the gas-phase dissociative electron attachment e⁻ + WF5(NEtMe) → WF5⁻ + NEtMe | PBE0-D3(BJ)//ωB97X-D3(BJ) (remark: not checked against measurements) | 0 K thermochemical limit for the reaction 0.79 eV
the gas-phase dissociative electron attachment e⁻ + Rh(CO)(PF3) → Rh(PF3)⁻ + CO | B2GP-PLYP-D3(BJ)//ωB97X-D3(BJ) (remark: not checked against measurements) | 0 K thermochemical limit for the reaction -0.10 eV
gas-phase dissociative ionization e⁻ + HNEt2 → NEt2 + H⁺ + 2 e⁻, parent molecule: diethylamine | PBE0-D3(BJ)//ωB97X-D3(BJ) | 0 K thermochemical limit for the reaction 17.42 eV
gas-phase ion-pair formation e⁻ + Hf(CH2SiMe3)Cl3 → Hf(CH2SiMe3)Cl2⁺ (rearranged) + Cl⁻ + e⁻ | B2GP-PLYP-D3(BJ)//ωB97X-D3(BJ) (remark: not checked against measurements) | 0 K thermochemical limit for the reaction 7.58 eV
electron-induced dipolar dissociation of gaseous RuOBr3 into Br⁻ and RuOBr2⁺ | CCSD(T)//ωB97X-D3(BJ) (remark: not checked against measurements; some of this molecule's thresholds have a large triples correction) | 0 K thermochemical limit for the reaction 7.94 eV
gas-phase dissociative ionization e⁻ + WOF4(OMe2) → WF4(OMe2) + O⁺ + 2 e⁻ | PBE0-D3(BJ)//ωB97X-D3(BJ) (remark: not checked against measurements) | 0 K thermochemical limit for the reaction 21.10 eV
F atom elimination from SF5 upon gas-phase electron capture to leave the SF4⁻ anion | CCSD(T)//ωB97X-D3(BJ) (remark: not checked against measurements) | 0 K thermochemical limit for the reaction 0.14 eV
the gas-phase dissociative ionization e⁻ + CuF(OH) → Cu(OH) + F⁺ + 2 e⁻ | PBE0-D3(BJ)//ωB97X-D3(BJ) (remark: not checked against measurements; the double hybrid and the other functionals disagree) | 0 K thermochemical limit for the reaction 21.37 eV